We ran r²SCAN on interstitial Ru at the full screw dislocation core in Si [Fd$\bar{3}$m] (Burgers vector 1/2⟨110⟩, line along ⟨110⟩, core structure: glide set, reconstructed with a double period, one defect per 15.4 Å of line) and found that its nearest-neighbor distance of Ru at the dislocation core, charge state 0 is 2.30 Å, its net atomic charge of Ru at the dislocation core from Löwdin population analysis, charge state 0 is 0.07 e, its lowest-energy site to core center distance (q = 0) is 1.8 Å and its excess Voronoi volume of its most stable site in the clean dislocation core, for charge state 0 is 3.8 %. We ran r²SCAN with a full core hole on an O atom (neighbours Zn at 1.95 Å (which has 4 O), Zn at 2.12 Å (4 O), In at 2.19 Å (5 O), In at 2.35 Å (6 O); 2.2 Å from the defect) at an O vacancy (charge +2; the missing O was bonded to 1 In and 4 Zn; nearest metals Zn at 2.0 Å, Zn at 2.1 Å, Zn at 2.3 Å, In at 2.4 Å and Zn at 3.0 Å) in amorphous indium zinc oxide with an atomic In:Zn ratio of 1:3 (smeared by 1 eV, energy axis anchored to the peak position measured for ZnO) (remark: such values missed their lab check; a learned potential made the glass; includes a lasting rearrangement of the glass) and found that its rising-edge energy at 0.25 Mb in the O K-edge absorption spectrum is 531.57 eV, its intensity-weighted mean energy of the O K-edge absorption (528–548 eV) is 538.13 eV, its position of the 1st of 2 absorption peaks at the O K edge is 533.6 eV and its position of the 2nd of 2 oxygen K-edge absorption peaks is 535.7 eV. When the reaction Al(CH3CH(CH2)CH3)3Cl* + NiCl* → Al(CH3CH(CH2)CH3)2Cl* + Ni(CH3CH(CH2)CH3)Cl* on Al-terminated Ni2Al3(10-11) is calculated with rev-vdW-DF2 (remark: this method puts whole depositions too far uphill), the reaction energy at infinite separation of the adsorbed species is -0.53 eV. We ran LAK on r²SCAN geometries on an O atom (bonded to 1 Ga and 2 Zn; to 1 Ga and 3 Zn without the defect; 3.25 Å from the defect) at an O vacancy (charge +2; the missing O was bonded to 1 In, 1 Ga and 1 Zn; nearest metals Ga at 1.9 Å, Zn at 2.0 Å, In at 2.6 Å, Ga at 3.3 Å and Ga at 3.3 Å) in In-Ga-Zn oxide (amorphous, 2:1:2 metal atomic ratio) (remark: such values missed their lab check; a learned potential made the glass; includes a lasting rearrangement of the glass) and found that its C_Q (e²qQ/h) of ¹⁷O is -3.91 MHz. We ran PBEsol on the band of the bend of OH bonded to three Al (the lower in wavenumber of 2 such; one mode per cell) at the reacting site after the step O-SiMe3* + AlMe3 → O-AlMe2* + SiMe4 (earlier: SiMe3(NMe2) binds at O-H and loses NMe2 as HNMe2) on hydroxylated α-Al2O3(0001), with 15.3 bridging OH per nm² (1.4 nm² cell) (remark: not checked against measurements; the product may have lower forms; less sure, as it couples to atoms that were held; rough, from few k-points) and found that its in-plane IR intensity per cell (x + y) is 280 km/mol. We ran rev-vdW-DF2 on the reaction Rh(CH2CHCHCH2)(Cp)* → Rh(Cp)* + CH2CHCHCH2* on Rh(211) precovered with 7.9 O per nm² (periodic surface cell of 1.78 square nanometres) (remark: this method missed its lab check on clean surfaces' barriers; the surface itself rearranges; the layer rearranges into a higher form than its reference, and a lower one may exist; only an estimate, as no saddle converged; it binds differently on the clean surface) and found that its ΔΔE_TS (covered − clean, each vs. gas phase) is 2.34 eV. We ran r²SCAN+rVV10 on antipolar orthorhombic Pbca HfO$_{2}$ with a scandium cation fraction of 6.25% and a compensating oxygen-vacancy concentration of 1.56% of O sites (epitaxially strained to the (001) plane of the polar phase at +2% biaxial strain, in its own lowest-energy orientation, single Hf$_{30}$Sc$_{2}$O$_{63}$ SQS) and found that its average Bader charge per Sc atom is 2.12 e, its average Bader charge per Hf atom is 2.73 e and its average Bader charge per O atom is -1.37 e. When the gas-phase protolysis Nb(NH2)F4 + NH3 → Nb(NH2)2F3 + HF is calculated with PBE0-D3(BJ)//ωB97X-D3(BJ) (remark: the same calculation in ωB97M-V missed its lab check on activation energies; the saddle lies below the separated products), the enthalpy of activation at 298 K (singlet pathway, from separated reactants) is 49.6 kJ/mol. We ran HSE06 on Au on In's site in InAl3As4 [P-43m] (an ordered alloy, with the pure elements as reservoirs) (remark: a lower state may be missing; not checked against measurements) and found that its formation energy in the +1 charge state with the Fermi level at the valence band maximum is 2.24 eV and its formation energy in the 0 charge state with the Fermi level at the valence band maximum is 2.50 eV. When an F atom (bonded to Cl) of intact adsorbed ClF3 on hydroxylated (001) surface of anatase TiO$_{2}$ with 4.7 terminal OH groups per nm² (at a coverage of 0.78/nm²) is calculated with PBEsol ΔSCF on r²SCAN+rVV10 geometries (remark: not checked against measurements; the real surface's full reconstruction is left out; partly dissociated, with a bond stretched by over 18%; less sure, as electrons probably drifted into a level that the hole pulls down), the core-level F 1s binding-energy shift relative to F bonded to Cl in gaseous ClF$_{3}$, a mean over 3 such atoms is -3.64 eV. When the reaction Al(hfac)* → Al* + hfac* on Al-terminated θ-CuAl2(001) precovered with 8.2 F per nm² (1.83 nm² cell, hfac: hexafluoroacetylacetonate) is calculated with optB88-vdW//rev-vdW-DF2 (remark: this method puts whole depositions too far uphill; the surface itself rearranges; the layer rearranges into a lower form than its reference; an adsorbed state may be short-lived; may include a further rebuilding of the surface), the reaction energy at infinite separation of the adsorbed species is 0.01 eV. When Ge on In's site next to Zn on In's site in bixbyite In2O3 [Ia-3] (charge +1, spin 1/2, on the In site with 6 O at a mean 2.18 Å and the In site with 6 O at a mean 2.19 Å, about C1 symmetry, nucleus: Ge with 6 O at 1.89 to 1.98 Å, part of the defect, 5.23 Å from the atom with the most spin) is calculated with r²SCAN on HSE06 geometries (remark: a lower, rearranged state exists; the isotropic part lacks core polarization), the isotropic ⁷³Ge hyperfine constant is 0.57 MHz and the ⁷³Ge axial hyperfine parameter b (defined by A∥ = a + 2b) is -0.03 MHz. When one triplet O2 molecule in Na$_{2}$Si$_{2}$O$_{5}$ in non-crystalline form is calculated with transition-state theory on r²SCAN+rVV10 (remark: not checked against measurements; a learned potential made the glass; the search can miss sites where the gas takes an electron or reacts; uncertain by an order of magnitude or more; a real film may be far more permeable; in some cells a lower path may be missing, or one of the path's saddles is unconfirmed, so the barrier may be too low), the log10 P (P in mol m⁻¹ s⁻¹ Pa⁻¹, dilute gas, 25 °C, median of 5 cells) is -36.6, the log10 P (P in mol m⁻¹ s⁻¹ Pa⁻¹, dilute gas, 200 °C, median of 5 cells) is -28.8 and the log10 P (P in mol m⁻¹ s⁻¹ Pa⁻¹, dilute gas, 400 °C, median of 5 cells) is -24.8. We ran rev-vdW-DF2 on a single Co adatom on bare Si0.5Ge0.5(100), with buckled dimers (p(2×2)) (including reactions with the surface) (remark: the same calculation in r2SCAN+rVV10 missed its lab check; an atom lies within the surface; it reacts with the surface, and a lower structure may well be missing) and found that its adatom binding energy E$_{b}$, free-atom reference (positive = bound) is 4.56 eV. We ran r²SCAN on a complex of the O vacancy and B substituting for Mg in magnesium oxide (MgO) (charge 0, Cs symmetry, local vibrational mode: the 2nd highest of 2, an asymmetric O-B-O stretch) (remark: its lab check passed, but had no case like this; may lie within the host's longitudinal optical band) and found that its harm. freq. is 744 cm^-1 and its mode wavenumber in the harmonic approximation (defect B as B-10 rather than B-11) is 761 cm^-1. When a complex of a substitutional P dopant and a substitutional C dopant in Ge (μ$_{tot}$(q = +1) = 0 μB, μ$_{tot}$(q = 0) = 1 μB) is calculated with DD-r²SCAN (remark: a lower electronic state was found; the pair isn't bound at some charges; such values missed their lab check), the E$_{rel}$ (q = +1, from the q = 0 geometry) is 0.66 eV.